At the DFT (PBEsol) level, SrBiSbO$_{6}$ (P312) (at 5 GPa) (remark: without LO-TO splitting) shows a highest zone-center phonon of 653 cm⁻¹.
At the DFT (PBE) level, TbMn$_{9}$In$_{2}$ (P6$_{3}$/mmc) shows a lattice constant a of 5.139 Å and a lattice constant c of 15.61 Å.